1. AgAlSe₂O₈ (C2/m): r2SCAN meta-GGA (remark: doubtful) directionally averaged hole effective mass (harmonic mean) 5.186 m0
2. Ba₄SnGeSeS₇ (P1): HSE06 hybrid DFT (remark: doubtful) directionally averaged hole effective mass (harmonic mean) 0.658 m0
3. AlGa₃SbAs₃ (Pm): rMS-RPBEl (remark: doubtful: the gap is so narrow that the bands may be inverted) directionally averaged hole effective mass (harmonic mean) 0.084 m0
4. Rb₂NaInBr₄ (P2/m): r2SCAN+rVV10+SOC (remark: doubtful) directionally averaged hole effective mass (harmonic mean) 1.309 m0
5. Cs3KRb2Au3Cl3 (Cm): r2SCAN meta-GGA (remark: doubtful) directionally averaged hole effective mass (harmonic mean) 3.459 m0
6. Ba₂ZrSnO₆ (P4/mmm): r2SCAN meta-GGA (remark: doubtful) directionally averaged hole effective mass (harmonic mean) 1.410 m0
7. K₃SeO₄H (P4̄3m): r2SCAN+D4 directionally averaged hole effective mass (harmonic mean) 1.859 m0
8. LiTaIrGa (F-43m): DFT (PBEsol) directionally averaged hole effective mass (harmonic mean) 0.292 m0, VRH shear modulus G 92.29 GPa, aggregate Young's modulus Y (VRH) 239.1 GPa, elastic stiffness constant C11 261.1 GPa, elastic stiffness constant C12 161.4 GPa